TaNb2C3 (C2/m), Si on the C site (Si(C)) (site 1 of 2), 1 in every 18 substituted; r2SCAN+rVV10; density of electronic states g(E) within roughly 0.4 eV on either side of the Fermi level 0.332 states/eV per atom
Ti3Ga2O (P4_132), Pb on the Ga site (Pb(Ga)), 1 in every 8 substituted; GGA-PBEsol; density of electronic states g(E) within roughly 0.4 eV on either side of the Fermi level 0.446 states/eV per atom
IrRh2Zn (I-4m2); r²SCAN; lattice constant a 3.811 Å; c-axis lattice parameter 7.554 Å; ρ_calc 14.03 g/cm^3; avg. NN distance r_NN 2.683 Å; minimum interatomic distance 2.683 Å
MgHgS2 (Cm); PBEsol+D3(BJ); theoretical band gap 1.06 eV
V3Ni (Pm-3n), Mo on the vanadium site (Mo(V)), 1 in every 24 substituted; r²SCAN; lattice constant a 4.646 Å; average bond length at the dopant site (14 nearest neighbors) 2.720 Å; lattice volume change on a per-atom basis 0.700 %
Ca3Pd2Au (P4/mmm), (1 1 0) face, 9.9 Å thick layer; HSE12; work function Φ 2.94 eV
MgCd4O5 (I-4); r²SCAN; lattice constant a 7.853 Å; c-axis lattice parameter 4.999 Å
YAu2 (I4/mmm), (001) surface, 4.5 Å film; HSE; work function Φ 4.36 eV